First-principles data

- gas-phase reaction Si(CH3)3(NHSi(CH3)3) + Si(CH3)(OSiH3)3 → Si(CH3)4 + Si(CH3)3(NHSi(OSiH3)3), second reactant: a molecular model of a methyl; surface modeled: a low-k organosilicate: ωB97X-D3(BJ) first reactant's reacting Si–N bond length 1.73 Å, Mayer's bond order for the reacting silicon-nitrogen bond in the first-listed reactant 1.08, Hirshfeld atomic charge of the silicon at the reaction centre in the first reactant 0.42 e, internuclear distance of the reacting Si–C bond in the second reactant 1.84 Å, Mayer bond index for the Si-C bond that reacts in the second reactant 1.22, reaction-site Si charge in the second reactant from Hirshfeld population analysis 0.57 e